trigonal MgSeTe2Zn2 (#156) was studied in DFT-PBEsol, where its bulk modulus K equals 47 GPa.